α-Ge, substitutional Co, total magnetization (μB): 2 for q = -1, 3 for q = -2 by HISS (remark: this level is far from its measurements; this method missed its lab check) → transition level above valence band (-1/-2) 0.35 eV, transition level below conduction band (-1/-2) 0.71 eV; vs measured: Ge (Fd-3m): defect level above the valence band 0.25 eV (for Co, double acceptor, first ionization level), defect level below the conduction band 0.3 eV (for Co, double acceptor, doubly charged A2-)
second transition state in the aqueous cleavage of the Si-Si bond of SiH(SiH3)2-SiH3 (a cluster model of silicon) by water (helped by F⁻), 3 further explicit waters, etchant at 1 mol/L, associative path; at this point: Si-Si breaks by B3LYP-D4/C-PCM → Si-Si distance (bond to the leaving group) 3.038 Å, magnitude of the imaginary frequency 75 cm-1